DFT results

| formula | symmetry | case | theory | remark | result |
|---|---|---|---|---|---|
| YLu3Zr2P6 | Amm2 | -0.75% biaxial strain in the (010) plane | PET-OMAD-S (machine-learned potential) | - | volume 19.3 Å^3/atom |
| rhombohedral AlGa3P2As2 | R3m, #160 | biaxial ε∥ = +3%, (11-20) plane | GGA-PBEsol | - | strain energy 19.16 meV atom⁻¹; mean biaxial stress (tension positive) 4.604 GPa |
| cubic RhAsTe | P213, #198 | at the lattice parameters of RhAsSe | GGA-PBEsol | without LO-TO splitting | highest phonon wavenumber at q = 0 (without LO–TO splitting) 314 cm^-1 |
| tetragonal intermetallic Pt2AuZn3 | P4/mmm, #123 | under 1.5 GPa pressure | r2SCAN+D3(BJ)-ATM | - | volume 14.4 Å^3/atom |
| tetragonal intermetallic LaRu2Al2 | I4/mmm, #139 | - | WC | - | DOS near EF (about ±0.2 eV) 0.552 states/eV per atom |
| Heusler InPd2Mn | - | biaxial ε∥ = +1.5%, (001) plane | LAK | - | magnetization M 1.09 Bohr magnetons per atom |
| tetragonal cesium molybdenum chloride (Cs2MoCl5) | P4/mmm, #123 | - | GGA-PBEsol | not the ground state | frequency of the lowest Γ-point optical mode (negative values denote imaginary frequencies) -67.11 cm^-1 |
| zinc-blende MnN | F-43m | - | DFT-LDA | - | volume 9.0 Å^3/atom |
| GaAl5P3As3 | Pmm2 | - | r²SCAN | - | volume 21.6 Å^3/atom |
| rhombohedral Mn3Cd2SSe4 | R3m, #160 | at the lattice parameters of Cd2Zn3SSe4 | GGA-PBEsol | - | frequency of the lowest Γ-point optical mode (negative values denote imaginary frequencies) 20.31 cm^-1 |
| monoclinic Cd2Li2Cs2Se3S | C2, #5 | - | r²SCAN | - | mean distance between the cesium site and the 20 closest atoms 4.103 angstrom |
| Ti6PdSn | Pm-3 | - | GGA-PBEsol | without LO-TO splitting | highest phonon wavenumber at q = 0 (without LO–TO splitting) 319 cm^-1 |